Simulation summary

Na₂(CO₂)(C₂O₄) [C2/c] by DFT-PBEsol → magnetic moment per atom 0.00 μB/atom
Ni2GaAl2 [P3m1], spin-orbit: if heavy by phonons alone in r²SCAN, at 300 K → phonon contribution to the electrical resistivity at 300 K 5.43 micro-ohm cm, conduction-electron mean free path at 300 K calculated with r2SCAN plus any correction for spin-orbit interaction 27.4 nm
GaZr₇N₈ [Fm-3m] by DFT-r2SCAN → theoretical density 7.21 g/cm^3, energy relative to competing phases 162 meV/atom, atomisation energy per atom 6.69 eV/atom, density of states at the Fermi level 0.33 per eV per atom
Ba₃P₂S₈ [P2₁/c] by r²SCAN+rVV10 → formation energy per atom -1.52 eV/atom
RhBi₃ [Pnma] by r²SCAN+rVV10 → compression modulus 50 GPa
Li3LaSb2 [P-3m1] by DFT-r2SCAN → theoretical density 4.80 g/cm^3, energy relative to competing phases -29 meV/atom, atomisation energy per atom 3.33 eV/atom
SbNOF₈ [P1] by DFT-r2SCAN → shear modulus of elasticity 7 GPa, tensile modulus 17 GPa
Ag₂InGaTe₄ [I-4], temperature: 900, bands: hse06, carriers: holes, doping: 19 by AMSET without the carriers' screening of phonons (r²SCAN's bands fitted to HSE06's, with spin-orbit coupling) → relative contribution of polar optical phonons to hole scattering in the pure crystal at 900 K 86 %, intrinsic hole–polar-phonon scattering rate at 900 K 88.1 per ps, p-type conductivity at p = 10¹⁹ cm⁻³ and 900 K (AMSET) 42 S/cm, p-type Seebeck coefficient S (10¹⁹ cm⁻³, 900 K, AMSET) 415 uV/K
ZnIn2GeN4 [I-4], (112) surface by r²SCAN+rVV10 (remark: may be polar) → surface energy per unit area 2.13 J/m2
Ac2MgIn [Fm-3m], (111) surface by DFT-PBEsol → surface energy per unit area 0.85 J/m2
thortveitite-type Zn₂P₂O₇ by DFT-HSE06 → calculated smallest direct band-gap energy Eg,dir 6.46 eV, theoretical density 4.23 g/cm^3, energy relative to competing phases 29 meV/atom; vs measured: Zn2P2O7 (α, C2/c): density = 4.13 g/cm³ (single crystal, X-ray density, X-ray diffraction)
Y2HfS5 [Pnma] by r²SCAN+rVV10 → theoretical density 5.36 g/cm^3, energy relative to competing phases -13 meV/atom, atomisation energy per atom 6.05 eV/atom